Computed values

Rb2LaNb2O7 (Cmcm, no. 63) (r2SCAN structure, axes c < b < a) was studied in LAK + Boltzmann transport with a constant relaxation time (remark: the same calculation in r2SCAN missed its lab check on Hall coefficients for a constant mean free path; the mean Hall coefficient's sign depends on the scattering that is assumed; may not be converged; so anisotropic that a polycrystal's value can lie far from the mean; numerically unsure, as it hardly conducts in one direction), where its ordinary Hall coefficient R0 at 295 K in a weak field parallel to a (negative for electron-like carriers) equals -11.3 ×10⁻¹⁰ m³/C, its low-field ordinary Hall constant at 295 K for a field applied along the b direction (positive if hole-like) equals 11.0 ×10⁻¹⁰ m³/C, its RH (ordinary, B → 0, B ∥ c, T = 295 K, negative if electron-like) equals 5.63 ×10⁻¹⁰ m³/C and its ordinary Hall coefficient R0 in the weak-field limit at 295 K, averaged over directions (negative for electron-like carriers) equals 1.78 ×10⁻¹⁰ m³/C.

Within r2SCAN + Boltzmann transport with a constant relaxation time, Nb3Te4 (P63/m, no. 176) (r2SCAN structure) (remark: this method missed its lab check on Hall coefficients for a constant mean free path; without dispersion, so weakly bound layers or chains may lie too far apart; a component's sign depends on the scattering that is assumed; so anisotropic that a polycrystal's value can lie far from the mean; numerically unsure, as it hardly conducts in one direction) is found to have an ordinary Hall coefficient R0 at 295 K in a weak field parallel to a (negative for electron-like carriers) of -7.97 ×10⁻¹⁰ m³/C, a RH (ordinary, B → 0, B ∥ c, T = 295 K, negative if electron-like) of 107 ×10⁻¹⁰ m³/C and an ordinary Hall coefficient R0 in the weak-field limit at 295 K, averaged over directions (negative for electron-like carriers) of 30.3 ×10⁻¹⁰ m³/C.

Mg3Ni2Ga (Fd-3m, no. 227) (r2SCAN structure) was studied in HSE06 + Boltzmann transport with a constant relaxation time (remark: the same calculation in r2SCAN missed its lab check on Hall coefficients for a constant mean free path), where its ordinary low-field Hall coefficient RH at 295 K (negative for electrons) equals -0.715 ×10⁻¹⁰ m³/C.

Within r2SCAN + Boltzmann transport with a constant mean free path, LiAg (I41/amd) (r2SCAN structure) (remark: this method missed its lab check; the lattice has imaginary phonons at 295 K in one or more functionals; the mean Hall coefficient's sign depends on the scattering that is assumed) is found to have an ordinary Hall coefficient R0 at 295 K in a weak field parallel to a (negative for electron-like carriers) of -1.23 ×10⁻¹⁰ m³/C, a RH (ordinary, B → 0, B ∥ c, T = 295 K, negative if electron-like) of -1.23 ×10⁻¹⁰ m³/C and an ordinary Hall coefficient R0 in the weak-field limit at 295 K, averaged over directions (negative for electron-like carriers) of -1.23 ×10⁻¹⁰ m³/C.

4H-Ag (P63/mmc, no. 194) (r2SCAN structure) was studied in r2SCAN + Boltzmann transport with a constant mean free path (remark: this method missed its lab check), where its ordinary Hall coefficient R0 at 295 K in a weak field parallel to a (negative for electron-like carriers) equals -0.807 ×10⁻¹⁰ m³/C, its RH (ordinary, B → 0, B ∥ c, T = 295 K, negative if electron-like) equals -0.555 ×10⁻¹⁰ m³/C and its ordinary Hall coefficient R0 in the weak-field limit at 295 K, averaged over directions (negative for electron-like carriers) equals -0.723 ×10⁻¹⁰ m³/C.

TiRh3 (Pm-3m, no. 221) (r2SCAN structure) was studied in PBEsol + Boltzmann transport with a constant mean free path (remark: the same calculation in r2SCAN missed its lab check), where its ordinary low-field Hall coefficient RH at 295 K (negative for electrons) equals 1.25 ×10⁻¹⁰ m³/C.

Within PBEsol + Boltzmann transport with a constant mean free path, Pt3O4 (Pm-3n, no. 223) (r2SCAN structure) (remark: the same calculation in r2SCAN missed its lab check) is found to have an ordinary low-field Hall coefficient RH at 295 K (negative for electrons) of 0.891 ×10⁻¹⁰ m³/C.

Within PBEsol + Boltzmann transport with a constant mean free path, Ni3Pb2S2 (R-3m) (r2SCAN structure) (remark: the same calculation in r2SCAN missed its lab check) is found to have an ordinary Hall coefficient R0 at 295 K in a weak field parallel to a (negative for electron-like carriers) of -5.20 ×10⁻¹⁰ m³/C, a RH (ordinary, B → 0, B ∥ c, T = 295 K, negative if electron-like) of -3.13 ×10⁻¹⁰ m³/C and an ordinary Hall coefficient R0 in the weak-field limit at 295 K, averaged over directions (negative for electron-like carriers) of -4.51 ×10⁻¹⁰ m³/C.

YPdGa (Pnma, no. 62) (r2SCAN structure, axes b < a < c) was studied in LAK + Boltzmann transport with a constant mean free path (remark: the same calculation in r2SCAN missed its lab check), where its ordinary Hall coefficient R0 at 295 K in a weak field parallel to a (negative for electron-like carriers) equals -1.88 ×10⁻¹⁰ m³/C, its low-field ordinary Hall constant at 295 K for a field applied along the b direction (positive if hole-like) equals -2.93 ×10⁻¹⁰ m³/C, its RH (ordinary, B → 0, B ∥ c, T = 295 K, negative if electron-like) equals -0.616 ×10⁻¹⁰ m³/C and its ordinary Hall coefficient R0 in the weak-field limit at 295 K, averaged over directions (negative for electron-like carriers) equals -1.81 ×10⁻¹⁰ m³/C.

Within r2SCAN + Boltzmann transport with a constant relaxation time, Li3Pd (Fm-3m) (r2SCAN structure) (remark: this method missed its lab check on Hall coefficients for a constant mean free path) is found to have an ordinary low-field Hall coefficient RH at 295 K (negative for electrons) of 0.473 ×10⁻¹⁰ m³/C.

Within PBEsol + Boltzmann transport with electron-phonon scattering, Cu2HfIn (Fm-3m, no. 225) (remark: the same calculation in r2SCAN missed its lab check on Hall coefficients for a constant mean free path) is found to have an ordinary low-field Hall coefficient RH at 295 K (negative for electrons) of -2.81 ×10⁻¹⁰ m³/C and a lattice-scattering-limited Hall mobility at 295 K of 22 cm²/(V s).

Within r2SCAN + Boltzmann transport with a constant relaxation time, Ca2Pt2Cd (Immm) (r2SCAN structure, axes a < b < c) (remark: this method missed its lab check on Hall coefficients for a constant mean free path) is found to have an ordinary Hall coefficient R0 at 295 K in a weak field parallel to a (negative for electron-like carriers) of -0.785 ×10⁻¹⁰ m³/C, a low-field ordinary Hall constant at 295 K for a field applied along the b direction (positive if hole-like) of -1.43 ×10⁻¹⁰ m³/C, a RH (ordinary, B → 0, B ∥ c, T = 295 K, negative if electron-like) of -0.872 ×10⁻¹⁰ m³/C and an ordinary Hall coefficient R0 in the weak-field limit at 295 K, averaged over directions (negative for electron-like carriers) of -1.03 ×10⁻¹⁰ m³/C.

Mg2Ga (P-62c, no. 190) (r2SCAN structure) was studied in r2SCAN + SOC + Boltzmann transport with a constant mean free path (remark: the same calculation in r2SCAN missed its lab check), where its ordinary Hall coefficient R0 at 295 K in a weak field parallel to a (negative for electron-like carriers) equals 0.122 ×10⁻¹⁰ m³/C, its RH (ordinary, B → 0, B ∥ c, T = 295 K, negative if electron-like) equals 2.16 ×10⁻¹⁰ m³/C and its ordinary Hall coefficient R0 in the weak-field limit at 295 K, averaged over directions (negative for electron-like carriers) equals 0.801 ×10⁻¹⁰ m³/C.

Within LAK + Boltzmann transport with a constant relaxation time, ScBe5 (P6/mmm) (r2SCAN structure) (remark: the same calculation in r2SCAN missed its lab check on Hall coefficients for a constant mean free path) is found to have an ordinary Hall coefficient R0 at 295 K in a weak field parallel to a (negative for electron-like carriers) of 2.12 ×10⁻¹⁰ m³/C, a RH (ordinary, B → 0, B ∥ c, T = 295 K, negative if electron-like) of 0.806 ×10⁻¹⁰ m³/C and an ordinary Hall coefficient R0 in the weak-field limit at 295 K, averaged over directions (negative for electron-like carriers) of 1.68 ×10⁻¹⁰ m³/C.

Within PBEsol + Boltzmann transport with electron-phonon scattering, Hg3Tl (Pm-3m, no. 221) (remark: the same calculation in r2SCAN missed its lab check on Hall coefficients for a constant mean free path) is found to have an ordinary low-field Hall coefficient RH at 295 K (negative for electrons) of -3.80 ×10⁻¹⁰ m³/C and a lattice-scattering-limited Hall mobility at 295 K of 18 cm²/(V s).

YPd2Si2 (I4/mmm) (r2SCAN structure) was studied in HSE06 + Boltzmann transport with a constant mean free path (remark: the same calculation in r2SCAN missed its lab check), where its ordinary Hall coefficient R0 at 295 K in a weak field parallel to a (negative for electron-like carriers) equals 1.29 ×10⁻¹⁰ m³/C, its RH (ordinary, B → 0, B ∥ c, T = 295 K, negative if electron-like) equals -0.946 ×10⁻¹⁰ m³/C and its ordinary Hall coefficient R0 in the weak-field limit at 295 K, averaged over directions (negative for electron-like carriers) equals 0.545 ×10⁻¹⁰ m³/C.

Within r2SCAN + Boltzmann transport with electron-phonon scattering, L21 Au2ScAl (remark: this method missed its lab check on Hall coefficients for a constant mean free path; the phonons aren't converged) is found to have an ordinary low-field Hall coefficient RH at 295 K (negative for electrons) of 0.677 ×10⁻¹⁰ m³/C and a lattice-scattering-limited Hall mobility at 295 K of 1.6 cm²/(V s).

Within r2SCAN + Boltzmann transport with a constant relaxation time, LaRhIn (P-62m, no. 189) (r2SCAN structure) (remark: this method missed its lab check on Hall coefficients for a constant mean free path; a component's sign depends on the scattering that is assumed) is found to have an ordinary Hall coefficient R0 at 295 K in a weak field parallel to a (negative for electron-like carriers) of -2.56 ×10⁻¹⁰ m³/C, a RH (ordinary, B → 0, B ∥ c, T = 295 K, negative if electron-like) of -3.67 ×10⁻¹⁰ m³/C and an ordinary Hall coefficient R0 in the weak-field limit at 295 K, averaged over directions (negative for electron-like carriers) of -2.93 ×10⁻¹⁰ m³/C.

LuCu2 (Imma, no. 74) (r2SCAN structure, axes a < b < c) was studied in PBEsol + Boltzmann transport with a constant mean free path (remark: the same calculation in r2SCAN missed its lab check), where its ordinary Hall coefficient R0 at 295 K in a weak field parallel to a (negative for electron-like carriers) equals -1.04 ×10⁻¹⁰ m³/C, its low-field ordinary Hall constant at 295 K for a field applied along the b direction (positive if hole-like) equals 0.752 ×10⁻¹⁰ m³/C, its RH (ordinary, B → 0, B ∥ c, T = 295 K, negative if electron-like) equals 1.48 ×10⁻¹⁰ m³/C and its ordinary Hall coefficient R0 in the weak-field limit at 295 K, averaged over directions (negative for electron-like carriers) equals 0.399 ×10⁻¹⁰ m³/C.

Within PBEsol + Boltzmann transport with a constant mean free path, ZrCoP (Pnma, no. 62) (r2SCAN structure, axes b < a < c) (remark: the same calculation in r2SCAN missed its lab check) is found to have an ordinary Hall coefficient R0 at 295 K in a weak field parallel to a (negative for electron-like carriers) of -124 ×10⁻¹⁰ m³/C, a low-field ordinary Hall constant at 295 K for a field applied along the b direction (positive if hole-like) of 18.1 ×10⁻¹⁰ m³/C, a RH (ordinary, B → 0, B ∥ c, T = 295 K, negative if electron-like) of 94.1 ×10⁻¹⁰ m³/C and an ordinary Hall coefficient R0 in the weak-field limit at 295 K, averaged over directions (negative for electron-like carriers) of -3.83 ×10⁻¹⁰ m³/C.

D024 TiPd3 (P63/mmc) (r2SCAN structure) was studied in HSE06 + Boltzmann transport with a constant mean free path (remark: the same calculation in r2SCAN missed its lab check), where its ordinary Hall coefficient R0 at 295 K in a weak field parallel to a (negative for electron-like carriers) equals 0.474 ×10⁻¹⁰ m³/C, its RH (ordinary, B → 0, B ∥ c, T = 295 K, negative if electron-like) equals 24.4 ×10⁻¹⁰ m³/C and its ordinary Hall coefficient R0 in the weak-field limit at 295 K, averaged over directions (negative for electron-like carriers) equals 8.44 ×10⁻¹⁰ m³/C.

HfBeSi (P63/mmc, no. 194) (r2SCAN structure) was studied in LAK + Boltzmann transport with a constant mean free path (remark: the same calculation in r2SCAN missed its lab check; a component's sign depends on the scattering that is assumed), where its ordinary Hall coefficient R0 at 295 K in a weak field parallel to a (negative for electron-like carriers) equals 2.99 ×10⁻¹⁰ m³/C, its RH (ordinary, B → 0, B ∥ c, T = 295 K, negative if electron-like) equals -19.6 ×10⁻¹⁰ m³/C and its ordinary Hall coefficient R0 in the weak-field limit at 295 K, averaged over directions (negative for electron-like carriers) equals -4.53 ×10⁻¹⁰ m³/C.

Within LAK + Boltzmann transport with a constant mean free path, SrSn4 (Cmcm, no. 63) (r2SCAN structure, axes a < c < b) (remark: the same calculation in r2SCAN missed its lab check) is found to have an ordinary Hall coefficient R0 at 295 K in a weak field parallel to a (negative for electron-like carriers) of 1.17 ×10⁻¹⁰ m³/C, a low-field ordinary Hall constant at 295 K for a field applied along the b direction (positive if hole-like) of 2.58 ×10⁻¹⁰ m³/C, a RH (ordinary, B → 0, B ∥ c, T = 295 K, negative if electron-like) of -0.075 ×10⁻¹⁰ m³/C and an ordinary Hall coefficient R0 in the weak-field limit at 295 K, averaged over directions (negative for electron-like carriers) of 1.22 ×10⁻¹⁰ m³/C.

Within LAK + Boltzmann transport with a constant mean free path, LuZn12 (I4/mmm, no. 139) (r2SCAN structure) (remark: the same calculation in r2SCAN missed its lab check; the mean Hall coefficient's sign depends on the scattering that is assumed) is found to have an ordinary Hall coefficient R0 at 295 K in a weak field parallel to a (negative for electron-like carriers) of -0.864 ×10⁻¹⁰ m³/C, a RH (ordinary, B → 0, B ∥ c, T = 295 K, negative if electron-like) of 4.24 ×10⁻¹⁰ m³/C and an ordinary Hall coefficient R0 in the weak-field limit at 295 K, averaged over directions (negative for electron-like carriers) of 0.836 ×10⁻¹⁰ m³/C.

Li2RhIn (F-43m, no. 216) was studied in r2SCAN + Boltzmann transport with electron-phonon scattering (remark: this method missed its lab check on Hall coefficients for a constant mean free path), where its ordinary low-field Hall coefficient RH at 295 K (negative for electrons) equals 0.800 ×10⁻¹⁰ m³/C and its lattice-scattering-limited Hall mobility at 295 K equals 9.8 cm²/(V s).

LaCuSb2 (P4/nmm, no. 129) (r2SCAN structure) was studied in LAK + Boltzmann transport with a constant relaxation time (remark: the same calculation in r2SCAN missed its lab check on Hall coefficients for a constant mean free path; without dispersion, so weakly bound layers or chains may lie too far apart; the mean Hall coefficient's sign depends on the scattering that is assumed; so anisotropic that a polycrystal's value can lie far from the mean), where its ordinary Hall coefficient R0 at 295 K in a weak field parallel to a (negative for electron-like carriers) equals -3.22 ×10⁻¹⁰ m³/C, its RH (ordinary, B → 0, B ∥ c, T = 295 K, negative if electron-like) equals 1.23 ×10⁻¹⁰ m³/C and its ordinary Hall coefficient R0 in the weak-field limit at 295 K, averaged over directions (negative for electron-like carriers) equals -1.74 ×10⁻¹⁰ m³/C.

Within HSE06 + Boltzmann transport with a constant mean free path, AlB2-type TaB2 (r2SCAN structure) (remark: the same calculation in r2SCAN missed its lab check) is found to have an ordinary Hall coefficient R0 at 295 K in a weak field parallel to a (negative for electron-like carriers) of -1.26 ×10⁻¹⁰ m³/C, a RH (ordinary, B → 0, B ∥ c, T = 295 K, negative if electron-like) of -0.849 ×10⁻¹⁰ m³/C and an ordinary Hall coefficient R0 in the weak-field limit at 295 K, averaged over directions (negative for electron-like carriers) of -1.12 ×10⁻¹⁰ m³/C.

Within HSE06 + Boltzmann transport with a constant mean free path, B2 YIn (Pm-3m, no. 221) (r2SCAN structure) (remark: the same calculation in r2SCAN missed its lab check) is found to have an ordinary low-field Hall coefficient RH at 295 K (negative for electrons) of -5.92 ×10⁻¹⁰ m³/C.

Sc3Ni2Si3 (Cmcm, no. 63) (r2SCAN structure, axes a < b < c) was studied in r2SCAN + Boltzmann transport with a constant mean free path (remark: this method missed its lab check), where its ordinary Hall coefficient R0 at 295 K in a weak field parallel to a (negative for electron-like carriers) equals -3.73 ×10⁻¹⁰ m³/C, its low-field ordinary Hall constant at 295 K for a field applied along the b direction (positive if hole-like) equals 5.41 ×10⁻¹⁰ m³/C, its RH (ordinary, B → 0, B ∥ c, T = 295 K, negative if electron-like) equals 8.55 ×10⁻¹⁰ m³/C and its ordinary Hall coefficient R0 in the weak-field limit at 295 K, averaged over directions (negative for electron-like carriers) equals 3.41 ×10⁻¹⁰ m³/C.

shandite-type Rh3Tl2S2 (r2SCAN structure) was studied in PBEsol + Boltzmann transport with a constant mean free path (remark: the same calculation in r2SCAN missed its lab check), where its ordinary Hall coefficient R0 at 295 K in a weak field parallel to a (negative for electron-like carriers) equals 4.71 ×10⁻¹⁰ m³/C, its RH (ordinary, B → 0, B ∥ c, T = 295 K, negative if electron-like) equals 6.95 ×10⁻¹⁰ m³/C and its ordinary Hall coefficient R0 in the weak-field limit at 295 K, averaged over directions (negative for electron-like carriers) equals 5.46 ×10⁻¹⁰ m³/C.

Within HSE06 + Boltzmann transport with a constant relaxation time, CaPtGa (Pnma, no. 62) (r2SCAN structure, axes b < a < c) (remark: the same calculation in r2SCAN missed its lab check on Hall coefficients for a constant mean free path; the mean Hall coefficient's sign depends on the scattering that is assumed; so anisotropic that a polycrystal's value can lie far from the mean) is found to have an ordinary Hall coefficient R0 at 295 K in a weak field parallel to a (negative for electron-like carriers) of 1.75 ×10⁻¹⁰ m³/C, a low-field ordinary Hall constant at 295 K for a field applied along the b direction (positive if hole-like) of -0.348 ×10⁻¹⁰ m³/C, a RH (ordinary, B → 0, B ∥ c, T = 295 K, negative if electron-like) of 0.913 ×10⁻¹⁰ m³/C and an ordinary Hall coefficient R0 in the weak-field limit at 295 K, averaged over directions (negative for electron-like carriers) of 0.771 ×10⁻¹⁰ m³/C.

Sr2Pd2Al (Fdd2, no. 43) (r2SCAN structure, axes c < a < b) was studied in r2SCAN + SOC + Boltzmann transport with a constant relaxation time (remark: the same calculation in r2SCAN missed its lab check on Hall coefficients for a constant mean free path; the mean Hall coefficient's sign depends on the scattering that is assumed), where its ordinary Hall coefficient R0 at 295 K in a weak field parallel to a (negative for electron-like carriers) equals -7.13 ×10⁻¹⁰ m³/C, its low-field ordinary Hall constant at 295 K for a field applied along the b direction (positive if hole-like) equals -2.50 ×10⁻¹⁰ m³/C, its RH (ordinary, B → 0, B ∥ c, T = 295 K, negative if electron-like) equals -12.3 ×10⁻¹⁰ m³/C and its ordinary Hall coefficient R0 in the weak-field limit at 295 K, averaged over directions (negative for electron-like carriers) equals -7.30 ×10⁻¹⁰ m³/C.